Formula & Case & Theory & Remark & Segregation energy from a substitutional site in bulk Mo (negative if bound) [eV] \\
\hline
Mo (bcc) sigma-5 (310)[001] symmetric tilt boundary containing Ta & Mo-site substitution, d = 2.1 Å from the GB plane, GB area per solute 0.78 nm² & r2SCAN & this method missed its lab check & 0.17 \\